r2SCAN gives oxygen-vacancy–hydrogen complex near the interface of an amorphous La2O3 film on amorphous SiO2 (0.5 Å into the amorphous La2O3 from interface 1) (remark: one site in one model; a metastable level in HSE06; the glass itself may hold the carrier; the passivant doesn't stay bonded at the defect; a nearby site is lower; a lower state of another sort isn't counted; includes a wider rearrangement of the stack; an unsure charge correction; the same calculation in HSE06 missed its lab check) a trap energy E_T − E_V for the +3/+2 transition, with respect to the a-La2O3 valence band of 0.92 eV.